DFT results

[optB88-vdW] Zr2PtPd [Cmmm] (remark: doubtful: it includes the strain energy of another functional's geometry): formation energy per atom = -0.82 eV/atom
[r²SCAN] BeHgZnS3 [Imm2], +1.5% biaxial strain in the (100) plane, other dimensions held (remark: without LO-TO splitting): ω_max(Γ) = 526 cm⁻¹
[N12] BaNi4Si4Sr3 [I4mm, tetragonal], at p = 4 GPa: mean atomic volume = 19.0 A^3/atom
[HSE] Ge [Cmcm]: theoretical band-gap energy = 0.72 eV
[GGA-PBEsol] CdF6Tl2Zn [P4/mmm, tetragonal]: mean clamped-ion dielectric constant = 3.393, orientationally averaged refractive index in the long-wavelength limit = 1.842, ne − no = 0.003, lowest Γ-point phonon frequency excluding acoustic modes (imaginary reported as negative) = -37.89 cm⁻¹
[GGA-PBEsol] CaSn3O4 [P-62c]: lowest Γ-point phonon frequency excluding acoustic modes (imaginary reported as negative) = -185.4 cm⁻¹, mean clamped-ion dielectric constant = 7.285, orientationally averaged refractive index in the long-wavelength limit = 2.699
[GGA-PBEsol] PdV [Pmma, orthorhombic], under uniaxial strain of +0.75% in the [100] direction: d_max from Pd to its first coordination shell = 2.739 Å, ⟨ε⊥⟩ = -0.220 %
[r²SCAN+rVV10] Cu8Ga [I4/mmm]: density of states within about 0.2 eV of the Fermi energy = 0.312 states/eV per atom
[r²SCAN] S4SiSr2 [P2_1/m, monoclinic]: lowest Γ-point phonon frequency excluding acoustic modes (imaginary reported as negative) = -31.13 cm⁻¹
[HSE] CsCl-type ruthenium aluminide, under uniaxial strain of -1.5% in the [111] direction: lowest Γ-point phonon frequency excluding acoustic modes (imaginary reported as negative) = 312.9 cm⁻¹
[MGGAC] AuSnSrZn2 [I4mm, tetragonal]: theoretical band-gap energy = 0.00 eV
[GGA-PBEsol] CaFe2Si2 [I4/mmm, tetragonal], under uniaxial strain of +1% in the [100] direction: density of states within about 0.2 eV of the Fermi energy = 0.848 states/eV per atom, spin polarization near the Fermi level = -42.06 %, maximum atom-resolved spin moment = 0.692 μB, strain energy Es = 0.876 meV atom⁻¹, tension-positive uniaxial stress = 1.646 GPa
[HLE16] HfNiS4Zr [Cm, monoclinic]: theoretical band-gap energy = 0.27 eV
[GGA-PBEsol] Cu3Pd3V2 [C222, orthorhombic] (remark: not the ground state): net spin moment = 0.23 μ_B/atom
[GAM] iridium pernitride [P2_1/c, monoclinic], under uniaxial strain of +0.75% in the [100] direction: mean atomic volume = 9.5 A^3/atom
[r²SCAN] Hg4S2SnTe3 [Cm, monoclinic]: lowest Γ-point phonon frequency excluding acoustic modes (imaginary reported as negative) = -84.32 cm⁻¹